First-principles data

amorphous Ge$_{50}$Te$_{50}$ was studied in r2SCAN+rVV10 (remark: a learned potential made the glass), where its density equals 5.531 g/cm^3, its elastic modulus equals 29.5 GPa and its formation energy E$_{f}$ equals 0.0656 eV/atom.
amorphous Ge$_{15}$Te$_{19}$Se$_{66}$ was studied in r2SCAN+rVV10 (remark: a learned potential made the glass), where its density equals 4.533 g/cm^3, its elastic modulus equals 14.7 GPa, its mean coordination number (MCN) equals 2.34, its mean nearest-neighbour bond distance equals 2.451 Å and its formation energy E$_{f}$ equals -0.0413 eV/atom.